DFT results

compound	symmetry	system	method	remark	CBM depth below vacuum [eV]
PtSSe	-	two-dimensional crystal	DFT-PBE	doubtful	4.03
SnGeNBr	-	two-dimensional crystal	SCAN	-	4.53
Zn2PI	R3m	sheet, 4 layers	revPBE+D3(BJ)	doubtful	2.85
Pb2SnSe3	I4/mmm	(100) surface plane, film thickness 4.3 Å	r²SCAN+rVV10	-	3.36